Calculated properties

compound	system	method	remark	nuclear quadrupole coupling constant C_Q of ¹⁷O [MHz]
a-InGaZnO4 (cooling rate 3 K/ps)	O atom (bonded to 2 Ga and 1 Zn; 3.17 Å from the defect) at interstitial H (charge -1; as H on metal; nearest metals Zn at 1.6 Å, Zn at 1.8 Å, Ga at 2.8 Å, Ga at 3.0 Å and In at 3.1 Å)	HSE06 on r²SCAN geometries	such values missed their lab check; a learned potential made the glass; usually not the lowest form at this charge	-5.11